r²SCAN run on Rh2Mg3La2 (C2/m) finished: spectral reflectance R(λ) at 450 nm = 53 %, spectral reflectance R(λ) at 550 nm = 55 %, spectral reflectance R(λ) at 633 nm = 54 %, spectral reflectance R(λ) at 650 nm = 54 %